First-principles data

tetragonal BiSe4Ta (I41/a, no. 88); r2SCAN meta-GGA (remark: without LO-TO splitting); highest Γ-point phonon frequency 258 cm⁻¹
tetragonal CdMgP4Si2 (I-4, no. 82), biaxially strained by +2.4% in the (001) plane, cell otherwise fixed; HISS (remark: without LO-TO splitting); highest Γ-point phonon frequency 483 cm⁻¹
hexagonal Ba2CuP2Pd (P-6m2, no. 187); DFT (PBEsol) (remark: without LO-TO splitting); highest Γ-point phonon frequency 294 cm⁻¹
cubic Cl6Cs2PbZn (Fm-3m, no. 225); PET-MAD-S 1.6 (machine-learned potential) (remark: without LO-TO splitting); highest Γ-point phonon frequency 291 cm⁻¹
monoclinic Hg2MgS6Zn3 (Cm, no. 8), [001], [010] shear strain component = +2.25%; DFT (PBEsol) (remark: without LO-TO splitting); highest Γ-point phonon frequency 356 cm⁻¹
tetragonal ordered SrSe0.8Te0.2 (I4/m, no. 87); DFT (PBEsol) (remark: without LO-TO splitting); highest Γ-point phonon frequency 170 cm⁻¹
hexagonal FrGaTe2 (P63/mmc, no. 194); PET-MAD-S 1.6 (machine-learned potential) (remark: without LO-TO splitting); highest Γ-point phonon frequency 169 cm⁻¹
cubic AuCuSn (F-43m, no. 216); DFT (PBEsol) (remark: without LO-TO splitting); highest Γ-point phonon frequency 189 cm⁻¹
monoclinic C3Mg2N6Zn (C2/m, no. 12), under 4 GPa pressure; r2SCAN meta-GGA (remark: without LO-TO splitting); highest Γ-point phonon frequency 2149 cm⁻¹
hexagonal CoGeTi (P-62m, no. 189), (0001)-plane biaxial strain: +2.4%; PET-OMat-S (machine-learned potential) (remark: without LO-TO splitting); highest Γ-point phonon frequency 291 cm⁻¹
tetragonal H2PdRb2 (I4/mmm, no. 139); PET-OMat-S (machine-learned potential) (remark: without LO-TO splitting); highest Γ-point phonon frequency 1601 cm⁻¹
monoclinic Ag2I4InTl (P2/m, no. 10), in the Na2TlInI4 lattice; r2SCAN meta-GGA (remark: without LO-TO splitting); highest Γ-point phonon frequency 81 cm⁻¹
rhombohedral AgCo3NbTa (R3m, no. 160); HSE06 hybrid DFT (remark: without LO-TO splitting); highest Γ-point phonon frequency 376 cm⁻¹
rhombohedral Ge2SSn2Te3 (R3m, no. 160); PET-OMat-S (machine-learned potential) (remark: without LO-TO splitting); highest Γ-point phonon frequency 211 cm⁻¹
L12-ordered Fe3Pt, biaxially strained by +2.4% in the (110) plane, cell otherwise fixed; MACE-MPA-0 (machine-learned potential) (remark: without LO-TO splitting); highest Γ-point phonon frequency 203 cm⁻¹
monoclinic AgO6Sb3 (P2/m, no. 10), in the AgBi3O6 lattice; MACE-MPA-0 (machine-learned potential) (remark: without LO-TO splitting); highest Γ-point phonon frequency 521 cm⁻¹